Calculated properties

When Ca4Zn3Cu3Al2 [Pm] is calculated with GGA-PBEsol (remark: doubtful), the ΔE_mix vs. P63/mmc Ca2Zn3Al and P63/mmc Ca2Cu3Al is -1.090 meV atom⁻¹.